DFT results

When the tetragonal MoSi2 (001)/cubic CaO (100) interface is calculated with r2SCAN+rVV10 (remark: this method failed a lab check: work of separation), the work of interfacial separation is 0.889 J m-2.
When P63/mmc Ti(0001) on I-42d CuAlSe2(103) is calculated with r2SCAN+rVV10 (remark: this method failed a lab check: work of separation), the work of interfacial separation is 2.71 J m-2.
When the fcc Ag (100)/hexagonal MnBi (10-10) interface, coincidence cell 2 is calculated with r2SCAN+rVV10, the work of interfacial separation is 1.26 J m-2, the minimum interfacial distance is 2.80 Å and the contact potential difference Φ(Ag) − Φ(MnBi) is -0.164 eV.
We ran r2SCAN+rVV10 on the cubic SrF2 (110)/rhombohedral AlF3 (11-20) interface, coincidence cell 2 and found that its work of interfacial separation is 0.745 J m-2, its minimum interfacial distance is 1.81 Å and its interface dipole Δ is -4.20 eV.
We ran r2SCAN+rVV10 on the cubic YH2 (111)/trigonal MgCl2 (0001) interface (remark: this method failed a lab check: work of separation) and found that its work of interfacial separation is 0.314 J m-2.
When the hexagonal Zr (10-10)/orthorhombic PtSi (101) interface is calculated with r2SCAN+rVV10, the work of interfacial separation is 4.23 J m-2, the minimum interfacial distance is 2.63 Å and the contact potential difference Φ(Zr) − Φ(PtSi) is -1.31 eV.
When the cubic Dy2O3 (110)/orthorhombic RuSb2 (110) interface is calculated with r2SCAN+rVV10, the work of interfacial separation is 0.883 J m-2, the minimum interfacial distance is 2.07 Å and the interface dipole Δ is -1.74 eV.
When the fcc Rh (100)/hexagonal Hf (0001) interface, coincidence cell 2 is calculated with r2SCAN+rVV10, the work of interfacial separation is 6.52 J m-2, the minimum interfacial distance is 2.54 Å and the contact potential difference Φ(Rh) − Φ(Hf) is 0.546 eV.